{"compound": "Na3Ca2TaO6", "space_group": "Fddd", "system": "(001) surface, 14.6 Å film", "method": "HSEsol", "computed band-gap energy [eV]": 3.9}
{"compound": "YRh2Bi2", "space_group": "Pmmn", "system": "(010) surface, 9.5 Å film", "method": "HSE", "computed band-gap energy [eV]": 0.0}
{"compound": "Sr2InSn", "space_group": "Fm-3m", "system": "(110) surface, 8.5 Å film", "method": "HSE", "computed band-gap energy [eV]": 0.0}
{"compound": "In6Ga2Bi", "space_group": "C2/m", "system": "(110) surface, 8.5 Å film", "method": "r²SCAN", "computed band-gap energy [eV]": 0.0}